Simulation summary

Formula & Space group & Case & Functional & Remark & Top optical phonon [cm⁻¹] \\
\hline
V$_{2}$AlN & P6$_{3}$/mmc & - & PBEsol & without LO-TO splitting & 631 \\
Ti$_{3}$Ir & Immm & - & HSE06 & without LO-TO splitting & 303 \\
TiPdSi & P63mc & - & PBEsol & without LO-TO splitting & 345 \\
CaAg$_{6}$Ga$_{2}$ & P4/mmm & - & PBEsol & without LO-TO splitting & 234 \\
CoCu$_{3}$Al$_{3}$ & R3m & - & EAM (force field) & doubtful: it relaxed to a cell whose proportions differ from the given one's by over 8%; without LO-TO splitting & 290 \\
Cs$_{2}$RbLaF$_{6}$ & Fm-3m & - & BLYP & without LO-TO splitting & 457 \\
AgSbS$_{16}$F$_{6}$ & C2/c & - & r2SCAN+D3(BJ) & without LO-TO splitting & 647 \\
HfPdAuAl & F-43m & - & HSE06 & without LO-TO splitting & 216 \\
MnNi$_{5}$Ga$_{4}$ & P4/mmm & - & MACE-MPA-0 (machine-learned potential) & without LO-TO splitting & 252 \\
Pt4Cu3AgAs8 & P-3m1 & - & MACE-MPA-0 (machine-learned potential) & without LO-TO splitting & 226 \\
C16H22O8 & P-1 & at 2 GPa & r2SCAN+D3(BJ) & without LO-TO splitting & 3177 \\
Li$_{2}$Ba$_{2}$AsBi & P-6m2 & - & PET-OMat-S (machine-learned potential) & without LO-TO splitting & 348 \\
InAlS$_{3}$ & P6$_{3}$/mmc & +2% biaxial strain in the (10-10) plane & PBEsol & without LO-TO splitting & 452 \\
ScMnPb & P4/nmm & - & LDA & without LO-TO splitting & 238 \\
NaLuTe$_{2}$ & P6$_{3}$/mmc & - & PBEsol & without LO-TO splitting & 180 \\
Rb$_{2}$Cd$_{2}$AsBi & P4mm & - & PET-MAD-S 1.6 (machine-learned potential) & without LO-TO splitting & 151 \\
CoPtNi6 & P-6m2 & - & EAM (force field) & without LO-TO splitting & 307 \\
NaAlSi & P4/nmm & -1% biaxial strain in the (001) plane & PET-OMat-S (machine-learned potential) & without LO-TO splitting & 379 \\
ZrW$_{4}$Se$_{10}$ & P-3m1 & - & rVV10 & without LO-TO splitting & 277 \\
YScGa$_{2}$N$_{4}$ & I-4m2 & - & PET-MAD-S 1.6 (machine-learned potential) & without LO-TO splitting & 665 \\
CdSbI & P2$_{1}$/m & - & SevenNet-0+D3(BJ) (machine-learned potential) & doubtful; without LO-TO splitting & 178 \\
C8H18N2O4 & C2/m & at 2 GPa & HSE06+D3(BJ) & without LO-TO splitting & 3190 \\
SnPd3Te2Se6 & P1 & - & PET-OMAD-S (machine-learned potential) & without LO-TO splitting & 212 \\
YSc$_{2}$SiC & P4/mmm & - & HSE06 & without LO-TO splitting & 530 \\
Sc$_{6}$SnTe$_{4}$S & C2/m & - & HSE06 & without LO-TO splitting & 344 \\
FeNi$_{4}$Zn$_{2}$Sn & P4/mmm & - & PBEsol & not the ground state; without LO-TO splitting & 262 \\
Ru2NiAl & P4/mmm & - & PBEsol & without LO-TO splitting & 365 \\
CoNi$_{4}$Si$_{10}$ & C2/m & - & PET-OMat-S (machine-learned potential) & without LO-TO splitting & 395 \\
NbAuMg & P6$_{3}$/mmc & - & PBEsol & without LO-TO splitting & 295 \\
Cu$_{2}$ZnHfS$_{4}$ & Pmn2$_{1}$ & - & PET-OMat-S+D3(BJ) (machine-learned potential) & without LO-TO splitting & 379 \\
Sr$_{3}$Sc$_{2}$O$_{6}$ & I4/mmm & - & SG4 & without LO-TO splitting & 671 \\
CoCr$_{2}$TiSe$_{6}$ & R3 & - & PET-OMat-S (machine-learned potential) & without LO-TO splitting & 261 \\